DFT results

formula; space group; functional; remark; result
Ta3SBr7; No. 8; r²SCAN; signs depend on the cell's orientation; "NLO coefficient d33 66.2 pm/V; NLO coefficient d31 -13.1 pm/V; NLO coefficient d11 -11.0 pm/V; NLO coefficient d13 -6.09 pm/V; NLO coefficient d12 -3.38 pm/V; NLO coefficient d32 0.44 pm/V"
MgZn2WN4; No. 121; r²SCAN; signs depend on the cell's orientation; NLO coefficient d14 -15.6 pm/V